First-principles data

HSE06 predicts that oxygen interstitial close to the amorphous Al2O3/amorphous InGaZnO4 interface (3.9 Å into the amorphous InGaZnO4 from interface 1, bonded to 1 Ga + 2 O at charge +2, bonded to 1 Ga + 2 In at charge -2) (remark: one site in one model; a metastable level; the glass itself may hold the carrier; this method missed its lab check) has a Fermi level above the amorphous Al2O3 VBM at which charge states -1 and -2 have equal formation energy of 1.30 eV and a (-1/-2) charge transition level below the CBM of amorphous Al2O3 of 4.14 eV. HSE06 predicts that missing O atom with H added, near the boundary of amorphous Al2O3 on amorphous SiO2 (distance from interface 1 into the amorphous Al2O3: 1.2 Å) (remark: one site in one model; this method missed its lab check) has a Fermi level above the amorphous Al2O3 VBM at which charge states +1 and -1 have equal formation energy of 4.29 eV.